First-principles data

* wurtzite aluminum nitride (P6₃mc), Mn on the Al site (Mn_Al), charge -1, spin 5/2, about C3v symmetry, nucleus: Al with 4 N at 1.85 to 1.90 Å, 3.09 Å from the atom with the most spin, mean of 3 alike: HSE06 hybrid DFT (remark: the isotropic part lacks core polarization) ²⁷Al isotropic hyperfine coupling constant 2.48 MHz, axial part b of the aluminum-27 hyperfine interaction (A∥ = A_iso + 2b) 0.65 MHz
* alpha-Al2O3 (R-3c), interstitial Ta, charge +2, spin 1/2, about Ci symmetry, nucleus: Al with 6 O at 1.82 to 2.02 Å, 3.71 Å from the atom with the most spin, mean of 4 alike: HSE06 hybrid DFT (remark: this charge is never the stable one; the isotropic part lacks core polarization) ²⁷Al isotropic hyperfine coupling constant 9.36 MHz, axial part b of the aluminum-27 hyperfine interaction (A∥ = A_iso + 2b) 0.78 MHz